{"formula": "Al₃Sc (L12, Cu3Au structure type), Σ5 (310)[001] symmetric tilt GB, Cu on Sc site", "case": "one solute per 1.06 nm² of boundary area", "xc": "r²SCAN", "remark": "not checked against measurements", "Rice-Wang ΔW_sep per solute, no solute migration to a better surface site after cleavage (< 0 embrittling) [eV]": -0.08, "areal change in separation energy caused by the solute, with no solute rearrangement to other sites on the fracture surface [J m⁻²]": -0.01, "as-cleaved fracture-surface segregation energy relative to substitutional solute in bulk Al₃Sc (negative = attractive) [eV]": -1.09}
{"formula": "pre-reaction complex of the gas-phase reaction MoCl₅ + SiH₃OSiOSiH₃ → Mo(SiCl(OSiH₃)₂)Cl₄", "case": "doublet; second reactant: a molecular model of a twofold Si, which is a silylene; surface modeled: silica", "xc": "r²SCAN-D4//ωB97X-D3(BJ)", "remark": "not checked against measurements", "H(298 K) − ΣH(free reactants, 298 K) [kJ mol⁻¹]": -62.7}
{"formula": "SrRu₂As₂", "sg": "I4/mmm, tetragonal", "case": "r2SCAN-relaxed structure", "xc": "r²SCAN + Boltzmann transport with a constant relaxation time", "remark": "this method missed its lab check on Hall coefficients for a constant mean free path; the mean Hall coefficient's sign depends on the scattering that is assumed", "ordinary low-field Hall coefficient R_H for B ∥ a at 295 K (negative for electrons) [×10⁻¹⁰ m³/C]": 4.67, "weak-field ordinary Hall constant at 295 K for a c-axis field (positive if hole-like) [×10⁻¹⁰ m³/C]": -10.0, "295 K ordinary Hall coeff. (low field, avg. over directions, − for electrons, + for holes) [×10⁻¹⁰ m³/C]": -0.233}
{"formula": "I-doped ZnO (P63mc, 6.25% of O sites substituted, 2.6×10²¹ cm⁻³)", "case": "regularly spaced neutral dopants, constrained to the pristine r2SCAN cell, no SO coupling", "xc": "r²SCAN", "remark": "not checked against measurements; the Fermi level is uncertain", "E_F relative to the CB edge [eV]": 1.632}
{"formula": "bare Ru(0001) slab", "case": "reaction MoO2Cl2 → MoO2Cl* + Cl* at a full inhibitor layer of pyridine (bound by pyridine → pyridine*; 2.5 per nm²), less one molecule per cell,, cell footprint 1.57 nm², gas pressure set to 10 Pa", "xc": "transition-state theory on r²SCAN+rVV10", "remark": "not checked against measurements; an upper limit; with estimated vibrations", "log10 of net reaction events per site per second at 250 °C, disregarding competing reactions": 4.2, "log10 of net reaction events per site per second at 400 °C, disregarding competing reactions": 4.2, "log10 of net reaction events per site per second at 550 °C, disregarding competing reactions": 4.1}
{"formula": "wurtzite ZnO", "sg": "P6₃mc, hexagonal", "case": "complex of a N atom occupying an O lattice site and the Zn self-interstitial, charge +2, spin 1/2, about C1 symmetry, nucleus: Zn with 3 O at 1.88 to 2.04 Å, 1 N at 2.04 Å and 1 Zn at 2.51 Å, 2.04 Å from the atom with the most spin", "xc": "PBEsol on HSE06 geometries", "remark": "the isotropic part lacks core polarization", "⁶⁷Zn isotropic hyperfine interaction A_iso [MHz]": -11.7, "⁶⁷Zn anisotropic hyperfine constant b (A∥ = a + 2b) [MHz]": 1.91}
{"formula": "hydroxylated α-Al₂O₃(0001) with 15.3 bridging OH/nm²", "case": "reaction O-H* + Ti(OiPr)4 → O-Ti(OiPr)3* + iPrOH (first ligand exchange), 1.37 nm² simulation cell", "xc": "HSE06-D3(BJ)//r²SCAN+rVV10", "remark": "not checked against measurements", "adsorption energy before reaction (negative if bound) [eV]": -1.76, "energy of reaction between isolated reactants and isolated products [eV]": -1.06, "energy change from the separated reactants to the separated products, at the energetically preferred site found [eV]": -1.42, "ΔE_rxn from the separated reactants to the adsorbed products, prior to desorption [eV]": -1.96, "desorption energy of the gas-phase product [eV]": 0.90}
{"formula": "3C-SiC", "case": "Fe atom occupying a Si lattice site, defect charge -1, spin moment 5 μ_B, concentration 1·10²⁰ cm⁻³, neglecting scattering by free electrons and holes", "xc": "r²SCAN + T-matrix and Boltzmann transport", "remark": "this method missed its lab check on dopants that give free carriers; the defect's scattering is probably a little low; leaves out scattering by the defect's spin or reorientation", "average inverse phonon lifetime due to defects at 2 THz [ns⁻¹]": 0.14, "average inverse phonon lifetime due to defects at 3 THz [ns⁻¹]": 0.97, "average inverse phonon lifetime due to defects at 4 THz [ns⁻¹]": 5.1, "average inverse phonon lifetime due to defects at 6 THz [ns⁻¹]": 190, "average inverse phonon lifetime due to defects at 8 THz [ns⁻¹]": 110, "average inverse phonon lifetime due to defects at 12 THz [ns⁻¹]": 76}
{"formula": "SiCl₄ on a tetragonal MoSi₂(110) surface terminated by both Mo and Si atoms", "xc": "r²SCAN+rVV10//rev-vdW-DF2", "remark": "the same calculation in rev-vdW-DF2 missed its lab check", "adsorption energy (negative values indicate binding) [eV]": -1.62, "E_form (ref. HCl(g), SiH₄(g), H₂(g)) [eV]": -4.95}
{"formula": "diamond cubic Si", "sg": "Fd3̄m, cubic", "case": "Nb at an interstitial site, charge +2, spin 3/2, about Td symmetry, nucleus: Si with 4 Si at 2.36 Å, 9.73 Å from the atom with the most spin, mean of 12 alike", "xc": "r²SCAN on HSE06 geometries", "remark": "sensitive to the k-mesh", "atomic spin population (Voronoi partitioning) [electrons]": 0.004}
{"formula": "non-crystalline TiO₂ with 4.1 surface OH groups per square nanometer", "case": "reaction [C5H13O2Si]* + Ru(tmm)(CO)3 → [C5H13O2Si]Ru(tmm)(CO)2* + CO (Ru(tmm)(CO)3 = tricarbonyl(trimethylenemethane)ruthenium) at a full inhibitor layer of trimethoxy(propyl)silane (bound by Si(nPr)(OMe)3 + H* → SiC5H13O2* + CH4O; 2.0 per nm²), 1.46 nm² periodic slab model", "xc": "HSE06-D3(BJ)//r²SCAN+rVV10", "remark": "not checked against measurements; one patch of a glass that a learned potential made", "ΔE, separated reactants → adsorbed products [eV]": 0.71, "ΔE, separated reactants → separated products [eV]": 0.92}
{"formula": "α-cristobalite SiO₂(101) surface with 2.4 OSi(CH3)3 and 2.4 OH groups per nm²", "case": "O atom (in N2O; bonded to N, and to Si of the surface) of reacted N2O (turned into CH3N2O (with CH3 from the slab, on Si)), at a coverage of 0.61/nm²", "xc": "PBEsol ΔSCF on r²SCAN+rVV10 geometries", "remark": "its lab check passed, but had no case like this; one of several forms of this termination; other products may be lower", "O 1s core-electron binding energy (CEBE) from the adsorbate-free substrate's vacuum level on a scale anchored to one measured line [eV]": 537.50, "oxygen 1s core-electron binding energy shift (ΔCEBE) from the same level in the substrate [eV]": 0.28}
{"formula": "NMe3 adsorbed on hydroxylated monoclinic HfO2(-111), with 2.3 terminal OH and 2.3 bridging OH per nm²", "case": "associative (non-dissociative) adsorption at 0.76 nm⁻²", "xc": "r²SCAN+rVV10", "min. d(N–Hf), adsorbate N to surface Hf [Å]": 2.50, "largest change in C-N bond length on adsorption [Å]": 0.028}
{"formula": "the reaction OC(O)C(O)O* → 2 CO2* on Cu(111)", "xc": "optB88-vdW//rev-vdW-DF2", "remark": "the same calculation in rev-vdW-DF2 missed its lab check", "forward activation barrier from the adsorbed reactant [eV]": 0.71}
{"formula": "Al3Ti", "sg": "I4/mmm", "case": "free-standing 0.65 nm diameter [100] nanowire, D022 structure, 8 atoms per repeat, as Al6Ti2", "xc": "r²SCAN", "remark": "magnetic here, unlike the bulk, perhaps spuriously", "highest atom-resolved magnetic moment [μ_B]": 1.31, "lowest signed atom-resolved magnetic moment (positive along the largest moment) [μ_B]": -0.04, "net total of the atom-resolved magnetic moments (8-atom cell) [μ_B]": 1.29}
{"formula": "free pair of neutral tin and thallium atoms", "case": "zero of energy at infinitely separated atoms, lowest electronic state obtained", "xc": "scalar-relativistic LDA", "remark": "not checked against measurements; lacks spin-orbit coupling, which matters here", "energy relative to the separated atoms at R = 1.2 Å [eV]": 141.8, "energy relative to the separated atoms at R = 1.3 Å [eV]": 90.97, "energy relative to the separated atoms at R = 1.4 Å [eV]": 58.41, "energy relative to the separated atoms at R = 1.5 Å [eV]": 37.42, "energy relative to the separated atoms at R = 1.6 Å [eV]": 23.76, "energy relative to the separated atoms at R = 1.8 Å [eV]": 8.893}
{"formula": "TaN", "sg": "Fm3̄m, cubic", "case": "randomly distributed Al_Ta substitutional defects, Ta-site fraction 12%, overall site fraction 5.8/100", "xc": "GGA-PBEsol", "remark": "the perfect host distorts too", "theoretical density [g/cm3]": 14.3, "volume dilatation referred to a perfect lattice of as many sites (uncertain by no less than 0.5 percentage points) [%]": -1.9}
{"formula": "bare W(110) slab", "case": "(cyclopentadienyl)tris(dimethylamido)hafnium adsorbed on a full inhibitor layer of butanal (bound by butanal → C4H7O* + ½ H2; 4.0 per nm²), cell footprint 1.48 nm², gas pressure set to 10 Pa", "xc": "transition-state theory on rev-vdW-DF2//r²SCAN+rVV10", "remark": "not checked against measurements; with estimated vibrations", "log10(equilibrium coverage) of the molecularly adsorbed species at 250 °C, as a fraction of sites and with reactions neglected": -10.8}
{"formula": "interstitial H at the metastable form of the coincidence interface of IrAl(110) with O-terminated α-quartz SiO2(0001)", "case": "1 solute per 1.27 nm², 10:6 surface unit cell match, twist angle 0°, SiO₂ strain 1.4% and -0.6%", "xc": "r²SCAN", "remark": "this method missed its lab check; an idealized interface, with no sites tried inside the SiO2; the partner has distorted; the clean interface may be only metastable; the host has moments that may be an artifact; the conductor would break within itself first; the fracture surfaces are metastable; the bare oxygen-rich face may have a lower form", "Δ(2γ_int) per solute atom in the Rice-Wang model, solute on the IrAl fracture surface (negative = embrittling) [eV]": 0.25, "change in ideal work of separation per unit area on solute segregation, solute remaining on the IrAl surface [J m⁻²]": 0.03}
{"formula": "amorphous hydrogenated silicon with 10 at.% hydrogen content (simulated as H₁₂Si₁₀₈)", "case": "reaction Si-H + H2 → Si-H + H2 of one molecule with one Si-H bond, cleaving one typical 1.5 Å bond, attacked Si center with r_Si–H = 1.50 Å and r_Si–Si = 2.38/2.39/2.41 Å, leaving H coordinated by 1 Si", "xc": "r²SCAN on r²SCAN+rVV10 geometries", "remark": "the same calculation in r2SCAN+rVV10 missed its lab check on reaction energies; a learned potential made the glass; some cells of the glass have a lower form; an exchange, so it measures only a rearrangement of the glass", "ΔE_rxn (vs. free molecule + empty glass, by-product removed to the gas phase, negative = favourable) [eV]": 0.00}
{"formula": "clean Si(001)-2×1 with one Ge atom just underneath the site", "case": "reaction AsH3(g) → AsH2* + H* (dissociative adsorption) at the two atoms of one dimer (bare Si and bare Si), 2.36 nm² simulation cell", "xc": "rev-vdW-DF2//r²SCAN+rVV10", "remark": "not checked against measurements", "adsorption energy before reaction (negative if bound) [eV]": -0.88, "reaction energy from separated reactants to product [eV]": -2.29}
{"formula": "C-type Y₂O₃", "case": "vacancy-assisted diffusion of substitutional Cl on O sites, path: the lowest for long-range travel, charge +3", "xc": "GGA-PBEsol", "remark": "not checked against measurements", "migration barrier E_m [eV]": 1.68}
{"formula": "Ni adatom on Ni/Si-terminated fluorite NiSi2(331)", "case": "bulk-terminated, minimum-surface-energy termination", "xc": "GGA-PBEsol", "remark": "the same calculation in r2SCAN missed its lab check on pure metals' adatoms; which defect holds an off-stoichiometry is unsure; a lower path may exist; this ideal face wouldn't be stable in equilibrium", "activation energy for diffusion along [1̄10] (formation + migration), stoichiometric crystal at 300 °C [eV]": 2.60, "sum of formation and migration energies for diffusion across [1̄10], stoichiometric composition at 300 °C [eV]": 3.38}
{"formula": "gas-phase dissociative ionization e⁻ + CH2=NH → CH2⁺ + NH + 2 e⁻", "case": "parent molecule: methanimine", "xc": "B2GP-PLYP-D3(BJ)//ωB97X-D3(BJ)", "remark": "this method's mean absolute error is over its lab check's limit", "thermodynamic threshold (T = 0 K) [eV]": 16.86}
{"formula": "HCO* on Ir(211)", "xc": "rev-vdW-DF2", "remark": "this method missed its lab check", "E_form (ref. CH₄(g), H₂O(g), H₂(g)) [eV]": 0.65}
{"formula": "interstitial carbon near the 4H-SiC(112̄0)/SiO₂ interface", "case": "0.9 Å into the 4H-SiC from interface 1, bonded to 1 C + 2 Si at charge +2, bonded to 1 C + 3 Si at charge -2", "xc": "TASK", "remark": "one site in one model; a lower state of another sort isn't counted; the defect moves or rebonds away from this site; the same calculation in HSE06 missed its lab check", "U_eff = E(q+1) + E(q−1) − 2E(q) at q = +1 [eV]": 0.87, "U_eff = E(q+1) + E(q−1) − 2E(q) at q = 0 [eV]": 2.72}
{"formula": "gaseous SiCpF⁺", "case": "doublet, cation of: (cyclopentadienyl)fluorosilicon", "xc": "ωB97X-D3(BJ)", "net atomic charge of silicon in the Hirshfeld scheme [e]": 0.58, "net Hirshfeld charge on the C₅H₅ ligand [e]": 0.56, "net atomic charge of fluorine in the Hirshfeld scheme [e]": -0.14, "Si Hirshfeld spin population": 0.63, "cyclopentadienyl ligand spin population from Hirshfeld analysis": 0.26, "F Hirshfeld spin population": 0.11}
{"formula": "H₃O⁺-assisted cleavage of the Si–N bond of Si(NH₂)₂F-NHSiH₃ (a Si3N4 model cluster) by HF in water", "case": "3 more waters included explicitly, 1 mol dm⁻³ etchant with its components already associated, proceeds associatively", "xc": "PBE0-D3(BJ)/SMD//B3LYP-D4", "remark": "this method missed its lab check", "free energy of the pre-reaction complex with respect to the isolated reactants at 25 °C [kJ mol⁻¹]": -17.5, "relative Gibbs free energy of TS1 (Si-F bond forming and 3 H transfers, 25 °C, separated reactants set to zero) [kJ mol⁻¹]": -4.2, "ΔG(INT1, adduct) at 25 °C relative to separated reactants [kJ mol⁻¹]": -91.4, "ΔG(separated reactants → transition state 2) for forming the Si–O bond at 25 °C [kJ mol⁻¹]": -74.4, "ΔG of the second intermediate vs. separated reactants (adduct, 25 °C) [kJ mol⁻¹]": -102.8, "Gibbs energy ΔG at 25 °C of the third intermediate (an adduct) referenced to infinitely separated reactants [kJ mol⁻¹]": -91.5}
{"formula": "reactant complex of the gas-phase reaction Al(CH3CH(CH3)O)(CH3)2 + Si(OCH3)(OSiH3)3 → Al(OSi(OSiH3)3)(CH3)2 + CH3CH(CH3)OCH3", "case": "singlet; second reactant: a molecular model of a methoxy group; surface modeled: silica", "xc": "ωB97X-D3(BJ)", "r(C–O) for the bond made in the reaction [Å]": 3.90, "Mayer bond index of the C-O bond that the reaction creates": 0.00}
{"formula": "polar Pca2₁ phase of Hf₀.₂₅Zr₀.₇₅O₂ with 6.25 cat.% Ba and compensating vacancies on 3.12% of O sites", "case": "stress-free, Zr₂₃Hf₇Ba₂O₆₂ SQS supercell, one configuration", "xc": "r²SCAN", "remark": "not checked against measurements", "a [Å]": 5.323, "b lattice parameter [Å]": 5.060, "c [Å]": 5.151}
{"formula": "acid ionization [Sb(OH)₅(H₂O)](aq) ⇌ H⁺(aq) + [Sb(OH)₆]⁻(aq)", "xc": "DLPNO-CCSD(T)/CBS//B3LYP-D4 plus ωB97M-V/SMD solvation with no outer waters and a literature proton hydration energy", "remark": "the same calculation in ωB97M-V/SMD missed its lab check; the method's mean absolute error on like measurements is 4.4 log units", "negative base-10 logarithm of the acid dissociation constant at 25 °C": 1.6}
{"formula": "free pair of neutral beryllium and potassium atoms", "case": "zero of energy at infinitely separated atoms, lowest electronic state obtained", "xc": "scalar-relativistic ωB97M-V", "remark": "not checked against measurements", "energy relative to the separated atoms at R = 0.7 Å [eV]": 102.8, "energy relative to the separated atoms at R = 0.8 Å [eV]": 69.06, "energy relative to the separated atoms at R = 0.9 Å [eV]": 45.97, "energy relative to the separated atoms at R = 1 Å [eV]": 30.72, "energy relative to the separated atoms at R = 1.1 Å [eV]": 20.94, "energy relative to the separated atoms at R = 1.2 Å [eV]": 14.72}